r²SCAN predicts that PdMnSi [Pnma, no. 62] has a highest magnetic moment on any atom of 3.54 Bohr magnetons, a saturation magnetization of 0.90 T, a Fermi-level spin polarization magnitude of 14 % and a min(E_non-FM) − EFM of 30 meV per magnetic atom. GW (G₀W₀@HSE06) predicts that Rb4MoS5 [P21] (start: HSE06) has a calculated band-gap energy of 1.91 eV. r²SCAN gives K3NaSeSCO3 [P1, no. 1] a density ρ of 2.34 g/cc, a decomposition energy (negative if stable) of 41 meV atom⁻¹ and a cohesive energy per atom of 4.08 eV/atom. HSE06 gives aluminum orthoborate [C2/c, no. 15] a calculated band-gap energy of 7.88 eV.